Computed values

PtOF2 [Pca21], sheet, 1 layer | rVV10 | electron effective mass: 2.91 m0
trigonal CaMnF$_{6}$ [P312], Sr substituting for Ca (SrCa), 1 in 6 | r2SCAN+rVV10 | substitution energy: 0.0 eV
Mg3Y2Cu2 [Cmmm] | r2SCAN | lattice constant a: 4.276 angstrom | unit-cell parameter b: 20.66 angstrom | unit-cell edge length c: 3.537 angstrom | ρ: 4.015 g/cm3 | avg. NN distance r$_{NN}$: 2.828 angstrom | Cu–neighbour distance averaged over the 9 closest atoms: 2.817 angstrom
PbCN2 [Pnma], sheet, 1 layer | r2SCAN+rVV10 | valence band maximum below the vacuum level: 4.7 eV